DFT results

Crystal	Case	Functional	Remark	ZPE(separated products) − ZPE(initial state) [eV]
hydrogen-passivated (2×1) reconstruction of the silicon (001) surface, outside the reaction site	reaction CH3* + H* → CH4(g) (recombinative desorption) at neighbouring atoms of two dimers in one row (Si-CH3 and Si-H), periodic surface cell, 2.36 nm²	r²SCAN+rVV10	a state with two lone dangling bonds may have a lower, spin-polarized form	0.00